Q: What does r²SCAN give for the Sn_V defect in tetragonal VTi₃C₂N₂ (space group P4/mmm) (1 out of 4)?
A: The a is 4.265 Å, the lattice parameter c is 4.295 Å, the average distance from the dopant site to its 6 nearest neighbors is 2.203 Å and the atomic volume change ΔΩ/Ω_0 is 2.817 %.

Task: estimate the r²SCAN result for Pb substituting for Bi in Ba2Bi (space group I4/mmm) (1 in 10).
Answer: a 5.340 Å, lattice parameter c 19.23 Å, average distance from the dopant site to its 9 nearest neighbors 3.722 Å and atomic volume change ΔΩ/Ω_0 0.472 %

Q: What does r²SCAN give for delta-Al₃Pd₂?
A: The a is 4.220 Å, the lattice parameter c is 5.155 Å, the ρ is 6.136 g/cc, the avg. NN distance r_NN is 2.530 Å and the avg. distance from Pd to its 11 NNs is 2.686 Å.
Measurements on it find a = 4.216, c = 5.166 Å (hexagonal, X-ray diffraction) and a density of 6.132 g/cm³ (X-ray).

Q: What does r²SCAN give for tetragonal SnZnTi₂ (space group P4/mmm)?
A: The a is 4.052 Å and the lattice parameter c is 4.153 Å.